Relaxed structures from a DFT study of these cases:
- an O vacancy with added S near the interface of amorphous HfO2 on amorphous InGaZn4O7
- an O vacancy near the interface of amorphous HfO2 on amorphous InGaZn4O7

They can include metastable forms and reference structures, such as a clean host or a free molecule. Learned potentials proposed many of the starting structures, and made any amorphous part.

A periodic cell (Ga11Hf40In11O156SZn44, charge +6), relaxed in HSE06:
263
Lattice="11 0 0 0 11 0 0 0 26.5684" pbc="T T T"
O 4.371 8.602 0.121
O 10.98 7.151 0.51
O 2.953 6.467 0.606
O 9.707 9.5 0.822
In 1.44 2.531 0.891
O 6.748 8.929 0.947
Zn 7.359 7.076 1.096
O 1.909 10.013 1.096
Zn 0.057 10.829 1.141
O 6.161 5.537 1.287
Zn 5.927 1.786 1.44
O 1.269 4.487 1.441
Zn 2.885 8.344 1.448
In 7.957 10.465 1.593
O 5.222 10.955 1.557
Zn 4.415 6.01 1.963
Zn 3.359 0.064 2.119
O 10.877 1.553 2.07
O 7.836 1.403 2.224
Zn 10.176 7.87 2.162
O 2.618 1.813 2.457
O 8.922 4.089 2.623
Zn 6.946 4.355 2.633
Zn 5.539 9.086 2.57
O 5.444 3.175 2.656
Ga 9.295 2.329 2.766
O 8.442 7.206 2.765
O 4.186 7.783 2.878
Zn 1.5 5.169 3.182
O 3.474 5.37 3.58
O 7.048 9.92 3.607
In 3.726 3.157 3.716
O 0.118 6.475 3.652
Zn 0.983 1.785 3.775
O 10.279 9.139 3.871
O 3.926 10.532 3.976
In 9.079 5.644 4.073
Zn 5.72 0.144 4.427
O 1.722 3.486 4.359
Zn 8.226 8.605 4.394
O 9.936 1.817 4.49
O 7.143 4.811 4.564
Ga 3.554 6.981 4.629
O 2.17 8.333 4.565
Zn 10.143 10.888 4.719
Ga 0.399 7.925 4.768
O 4.971 1.986 5.081
O 1.255 0.257 5.202
Ga 2.726 9.986 5.196
Zn 6.331 3.295 5.315
O 8.274 7.142 5.657
O 5.018 7.316 5.721
Zn 1.027 4.62 5.79
O 10.046 4.902 5.833
Zn 6.533 6.102 5.937
Zn 9.584 2.997 6.046
O 2.363 5.997 6.13
O 9.001 10.352 6.167
O 5.997 10.738 6.43
O 0.078 7.91 6.582
O 7.802 2.297 6.688
Zn 4.69 1.248 6.84
Ga 1.186 1.274 6.767
O 5.486 4.458 6.819
Zn 5.274 8.88 6.827
Ga 7.699 0.383 6.899
O 0.471 2.934 6.872
O 3.31 9.506 6.902
Zn 3.784 5.231 7.251
In 9.509 6.509 7.257
O 2.87 1.072 7.524
Zn 10.262 9.56 7.465
Zn 1.722 7.369 7.707
O 0.151 0.315 7.981
O 7.802 5.412 7.992
In 6.819 3.538 8.191
Zn 0.884 3.96 8.501
Ga 2.63 10.357 8.487
O 5.387 1.961 8.609
O 0.066 5.748 8.594
O 3.382 6.668 8.618
O 6.175 8.144 8.649
O 7.688 0.051 8.705
O 2.84 3.966 8.763
O 9.451 8.388 8.832
O 1.424 9.025 8.973
Zn 3.401 2.193 9.271
Zn 4.307 8.131 9.446
Zn 5.792 0.274 9.546
In 6.851 6.312 9.601
O 4.204 10.084 9.583
Ga 0.375 1.078 9.662
In 7.724 9.177 9.794
O 0.236 2.839 9.913
O 2.16 0.694 9.987
O 5.565 4.728 10.098
Zn 8.351 1.058 10.308
O 7.75 2.909 10.292
In 3.506 5.287 10.255
Ga 10.505 5.97 10.31
In 10.885 9.134 10.48
O 8.669 5.985 10.661
O 10.132 0.275 10.775
Zn 5.878 2.896 10.793
O 6.97 10.833 11.119
O 4.368 1.825 11.156
O 3.758 7.171 11.23
O 0.413 7.261 11.215
O 6.685 7.631 11.311
Zn 8.693 4.155 11.515
O 8.999 8.986 11.525
In 3.422 10.818 11.498
Zn 0.925 3.3 11.653
O 10.63 4.731 11.732
O 2.732 4.258 11.934
O 1.511 9.794 12.014
Zn 2.107 7.897 12.052
Zn 8.476 7.232 12.211
Ga 5.154 7.739 12.329
O 4.489 9.413 12.573
Zn 7.63 9.92 12.712
Zn 10.06 0.478 12.775
Zn 3.605 2.544 12.786
O 0.116 2.055 12.992
Zn 0.037 5.989 13.155
O 8.039 4.523 13.337
O 7.772 1.87 13.476
O 3.341 0.688 13.615
O 1.756 6.816 13.651
Zn 1.635 10.721 13.738
Zn 2.73 5.082 13.761
O 5.51 6.665 13.761
O 9.543 7.039 13.815
O 5.614 2.914 13.906
Zn 6.292 4.944 13.988
O 9.262 10.29 14.047
S 6.401 1.589 14.117
O 2.428 3.122 14.264
O 6.725 9.394 14.337
Zn 4.695 10.116 14.372
Ga 8.653 3.288 14.559
Zn 10.442 8.646 14.563
O 10.396 4.511 14.714
Hf 0.471 2.777 14.854
O 1.272 9.319 15.008
O 4.097 8.378 15.294
O 1.169 0.862 15.362
O 9.674 2.025 15.538
O 6.787 1.456 15.594
O 3.023 5.681 15.603
Hf 2.255 7.595 15.589
Hf 6.032 7.714 15.584
O 6.938 5.826 15.725
Hf 9.146 5.977 15.656
Hf 3.122 1.685 15.761
O 8.306 7.909 15.938
Hf 8.233 9.911 15.889
O 4.45 0.23 16.007
O 0.123 7.102 16.052
O 8.23 3.95 16.293
O 4.279 3.101 16.415
O 10.157 9.593 16.544
O 1.54 3.254 16.666
O 6.431 9.48 16.787
Hf 1.043 10.415 16.95
Hf 3.126 4.528 17.21
O 5.258 6.844 17.31
Hf 8.906 2.248 17.444
O 2.292 8.744 17.373
Hf 5.752 0.213 17.487
O 2.298 0.935 17.637
Hf 6.524 4.974 17.625
O 7.941 0.381 17.692
O 9.525 5.983 17.662
Hf 10.412 7.819 17.845
O 10.587 0.889 17.932
O 2.766 6.238 18.321
O 10.243 3.4 18.433
Hf 0.984 2.29 18.505
O 4.827 4.4 18.491
Hf 4.018 7.898 18.51
O 7.577 3.359 18.635
O 8.743 8.667 18.727
O 4.67 9.971 18.66
O 0.252 9.575 18.774
O 7.369 6 19.029
O 2.315 3.819 19.114
O 5.356 1.568 19.163
Hf 9.109 4.913 19.457
O 0.493 7.162 19.464
Hf 9.508 10.532 19.481
O 5.562 7.72 19.867
Hf 4.194 3.31 20.109
Hf 1.782 5.689 20.132
O 9.03 1.371 20.245
Hf 7.636 7.82 20.254
O 2.447 10.507 20.287
O 2.96 7.658 20.43
Hf 4.427 10.997 20.393
O 0.852 1.979 20.475
Hf 1.189 8.909 20.532
Hf 7.174 2.149 20.623
O 10.915 4.731 20.635
O 8.979 6.489 20.885
O 8.562 3.752 21.003
O 8.552 9.575 21.041
O 10.895 10.483 21.038
O 5.851 3.627 21.1
O 6.346 0.358 21.169
O 3.516 1.662 21.179
O 3.463 4.936 21.16
Hf 10.285 2.76 21.509
Hf 4.743 7.568 21.747
Hf 1.722 0.676 21.915
O 4.622 9.632 21.9
O 10.875 8.028 22.073
O 6.752 8.212 22.147
O 1.387 6.024 22.255
Hf 10.171 5.95 22.486
O 1.782 9.573 22.505
O 5.824 6.031 22.561
O 7.398 2.34 22.692
O 10.871 1.222 22.825
Hf 9.867 9.872 22.797
Hf 6.426 10.194 22.847
O 1.792 3.149 22.949
Hf 6.536 4.196 23.03
O 10.358 3.954 23.133
Hf 2.901 4.698 23.14
O 3.511 7.255 23.31
O 8.296 5.546 23.443
Hf 1.476 7.811 23.479
O 8.252 10.917 23.46
O 4.614 3.607 23.663
O 8.836 8.355 23.794
O 2.292 0.8 23.917
Hf 7.136 7.171 24.092
O 5.667 0.575 24.189
O 10.919 6.72 24.448
Hf 0.539 2.406 24.51
O 5.953 8.876 24.503
O 0.012 9.581 24.553
Hf 7.707 1.52 24.673
O 2.44 5.673 24.844
Hf 4.051 1.953 24.879
O 7.264 3.621 24.946
Zn 9.197 4.152 24.881
O 9.532 2.069 24.966
O 5.631 6.106 25.17
O 2.232 8.449 25.228
Hf 3.924 7.143 25.434
Hf 1.938 10.442 25.47
O 2.399 2.873 25.614
Hf 9.873 8.145 25.631
O 0.005 4.072 25.699
O 3.753 0.164 25.912
O 8.208 7.07 25.888
O 0.717 0.935 26.121
Hf 5.564 10.151 26.146
Zn 5.958 4.426 26.24
O 7.308 0.303 26.255
O 5.225 2.593 26.321
Hf 1.088 5.638 26.388

A periodic cell (Ga11Hf40In11O156SZn44, charge +6), relaxed in HSE06:
263
Lattice="11 0 0 0 11 0 0 0 26.5684" pbc="T T T"
O 4.397 8.539 0.158
O 2.966 6.394 0.615
O 10.958 7.098 0.575
In 1.476 2.506 0.855
O 9.703 9.479 0.862
O 6.734 8.926 0.986
Zn 7.333 7.078 1.132
Zn 0.134 10.773 1.054
O 1.894 9.941 1.197
O 6.163 5.518 1.305
Zn 2.853 8.306 1.441
Zn 5.924 1.76 1.485
O 1.296 4.445 1.451
In 7.965 10.449 1.613
O 5.18 10.946 1.561
O 10.881 1.53 1.992
Zn 4.416 5.971 1.98
Zn 3.301 0.003 2.091
O 7.833 1.387 2.244
Zn 10.162 7.875 2.197
O 2.63 1.796 2.432
O 8.927 4.077 2.614
Zn 6.961 4.34 2.639
Zn 5.509 9.072 2.586
Ga 9.315 2.316 2.711
O 5.474 3.153 2.717
O 8.424 7.202 2.788
O 4.184 7.737 2.882
Zn 1.488 5.123 3.188
O 3.461 5.328 3.59
O 7.025 9.913 3.616
Zn 0.981 1.76 3.706
In 3.712 3.131 3.703
O 0.108 6.414 3.666
O 10.29 9.089 3.865
O 3.916 10.484 3.956
In 9.06 5.634 4.071
Zn 5.69 0.145 4.382
O 9.953 1.792 4.439
O 1.711 3.437 4.37
Zn 8.212 8.617 4.433
O 7.139 4.795 4.578
Ga 3.558 6.946 4.606
O 2.168 8.277 4.558
Zn 10.158 10.863 4.631
Ga 0.402 7.87 4.754
O 1.238 0.217 5.136
O 4.948 1.948 5.054
Ga 2.7 9.946 5.154
Zn 6.309 3.266 5.274
O 8.243 7.128 5.669
O 4.997 7.255 5.731
Zn 0.991 4.585 5.777
O 10.014 4.872 5.83
Zn 9.552 2.968 5.989
Zn 6.525 6.052 5.98
O 8.954 10.29 6.031
O 2.328 5.951 6.149
O 5.954 10.7 6.412
O 7.767 2.266 6.611
O 0.066 7.868 6.557
Ga 1.151 1.244 6.686
Zn 5.229 8.856 6.748
Ga 7.682 0.36 6.766
Zn 4.636 1.228 6.789
O 5.447 4.392 6.822
O 0.422 2.89 6.858
O 3.269 9.468 6.87
In 9.469 6.473 7.245
Zn 3.748 5.168 7.252
Zn 10.215 9.52 7.344
O 2.822 1.05 7.461
Zn 1.715 7.322 7.656
O 0.11 0.256 7.884
O 7.731 5.383 7.985
In 6.784 3.465 8.182
Ga 2.579 10.329 8.436
Zn 0.851 3.922 8.472
O 7.742 0.018 8.557
O 5.318 1.912 8.558
O 0.011 5.69 8.574
O 3.362 6.622 8.63
O 6.14 8.056 8.621
O 9.444 8.319 8.722
O 2.79 3.957 8.765
O 1.425 8.953 8.942
Zn 3.335 2.167 9.211
Zn 5.77 0.198 9.315
Zn 4.275 8.11 9.389
O 4.165 10.049 9.529
Ga 0.321 1.055 9.555
In 6.777 6.228 9.626
In 7.708 9.12 9.593
O 2.077 0.602 9.888
O 0.184 2.808 9.897
Zn 8.278 1.029 10.189
O 7.65 2.88 10.163
O 5.497 4.681 10.22
In 3.468 5.287 10.273
Ga 10.451 5.912 10.272
In 10.884 9.12 10.367
O 10.099 0.235 10.669
O 8.624 5.908 10.659
Zn 5.803 2.813 10.928
O 6.86 10.679 10.862
O 4.094 1.851 11.089
O 0.417 7.227 11.142
O 3.764 7.255 11.239
O 6.672 7.562 11.349
O 8.997 8.937 11.342
In 3.435 10.814 11.427
Zn 8.651 4.038 11.457
Zn 0.908 3.303 11.615
O 10.573 4.696 11.741
O 2.636 4.368 11.957
Zn 2.11 7.964 12.009
O 1.556 9.846 12.028
Zn 8.489 7.251 12.125
Ga 5.143 7.868 12.31
Zn 7.841 10.089 12.403
Zn 10.098 0.644 12.636
O 8.212 1.477 12.555
Zn 3.371 2.544 12.736
O 4.606 9.569 12.661
O 5.908 2.127 12.938
Zn 0.16 6.108 12.926
O 0.326 2.033 13.02
O 7.83 4.199 13.273
S 7.103 1.567 13.616
O 1.772 6.931 13.645
O 9.668 7.063 13.644
Zn 1.543 10.922 13.713
O 3.301 0.791 13.786
Zn 6.584 5.393 13.84
O 5.532 6.884 13.829
O 9.391 10.234 13.838
O 6.819 0.067 13.933
Zn 2.685 5.145 13.85
O 2.363 3.226 14.269
Zn 10.562 8.716 14.39
Zn 4.55 10.338 14.47
Ga 8.457 3.359 14.807
Hf 0.387 2.854 14.922
O 10.087 4.541 14.886
O 1.278 9.481 15.012
O 8.074 8.094 15.308
O 4.14 8.546 15.339
O 1.097 0.986 15.429
O 9.598 2.05 15.491
Hf 9.261 6.285 15.574
Hf 2.285 7.779 15.595
Hf 8.318 10.102 15.631
O 2.938 5.846 15.671
Hf 6.006 7.696 15.744
Hf 3.12 1.788 15.807
O 7.127 5.85 15.787
O 0.043 7.312 15.993
O 4.616 0.485 16.114
O 4.275 3.305 16.206
O 7.544 0.764 16.448
O 7.63 3.528 16.415
O 6.491 9.495 16.555
O 10.031 9.682 16.561
O 1.542 3.343 16.656
Hf 0.95 10.529 17
Hf 3.152 4.597 17.231
O 5.248 6.798 17.342
O 2.198 8.776 17.401
Hf 8.714 2.101 17.528
Hf 5.905 0.201 17.595
O 9.497 6.119 17.592
O 2.208 1.004 17.668
Hf 6.573 4.887 17.659
Hf 10.441 7.893 17.938
O 10.484 0.9 17.994
O 10.155 3.442 18.224
O 2.786 6.25 18.405
Hf 0.889 2.414 18.527
O 4.857 4.349 18.48
Hf 4.03 7.876 18.624
O 4.762 9.866 18.699
O 7.628 3.379 18.817
O 8.75 8.668 18.78
O 7.781 0.673 18.884
O 0.227 9.641 18.862
O 5.146 1.53 19.086
O 2.381 3.789 19.088
O 7.442 5.98 19.05
Hf 9.164 4.862 19.471
O 0.516 7.178 19.493
Hf 9.488 10.631 19.681
O 5.585 7.607 19.894
Hf 4.251 3.229 20.109
Hf 1.798 5.633 20.181
Hf 7.689 7.76 20.291
O 0.875 1.916 20.446
O 0.062 4.565 20.405
O 2.478 10.414 20.435
Hf 4.433 10.986 20.408
O 2.971 7.666 20.51
Hf 7.363 2.074 20.642
Hf 1.177 8.883 20.561
O 9.268 1.355 20.764
O 9.071 6.483 20.94
O 5.914 3.503 21.118
O 8.684 3.771 21.061
O 8.615 9.514 21.136
O 6.29 0.401 21.238
O 3.522 1.638 21.212
O 3.469 4.871 21.201
O 10.994 10.44 21.2
Hf 10.447 2.867 21.635
Hf 4.782 7.517 21.777
Hf 1.73 0.711 21.943
O 4.642 9.579 21.905
O 0.028 8.051 22.147
O 6.769 8.189 22.181
O 1.368 5.963 22.266
O 5.848 5.977 22.573
O 7.459 2.304 22.766
O 1.603 3.145 22.797
Hf 10.018 6.135 22.752
O 10.918 1.225 22.934
Hf 9.899 9.825 22.876
Hf 6.385 10.191 22.872
O 1.824 9.689 22.97
Hf 6.507 4.105 23.06
Hf 2.828 4.601 23.14
O 10.332 4.127 23.223
O 3.577 7.255 23.356
Hf 1.578 7.693 23.539
O 8.203 5.473 23.552
O 8.239 10.761 23.568
O 4.565 3.542 23.656
O 8.993 8.033 23.669
O 2.397 0.985 23.877
Hf 7.091 7.135 24.112
O 5.681 0.579 24.232
O 5.965 8.863 24.53
Hf 0.546 2.414 24.558
O 10.997 6.706 24.575
Hf 7.741 1.46 24.699
O 10.846 9.621 24.711
O 2.406 5.691 24.799
Hf 4.073 1.919 24.929
Zn 9.16 4.079 24.947
O 9.555 2.043 25.031
O 7.218 3.528 25.011
Hf 1.919 10.404 25.126
O 5.628 6.052 25.19
O 2.201 8.382 25.317
Hf 3.936 7.098 25.482
O 2.402 2.973 25.553
Hf 9.882 8.109 25.722
O 3.704 0.063 25.841
O 10.978 4.049 25.774
O 8.16 7.137 25.91
O 0.832 0.893 26.046
Hf 5.54 10.126 26.184
O 7.283 0.288 26.298
Zn 5.945 4.383 26.285
O 5.141 2.591 26.43
Hf 1.093 5.614 26.406
